Calculated properties

formula; symmetry; case; method; remark; indium-115 isotropic HFC constant [MHz]; axial component of the ¹¹⁵In hyperfine tensor, (A∥ − a_iso)/2 [MHz]
bixbyite In2O3; Ia-3; Os replacing In (OsIn), charge +3, spin 1, on the In site with 6 O at a mean 2.19 Å, about C2 symmetry, nucleus: In with 6 O at 2.08 to 2.43 Å, 3.43 Å from the atom with the most spin, mean of 2 alike; PBEsol on HSE06 geometries; the isotropic part lacks core polarization; 38.5; 1.60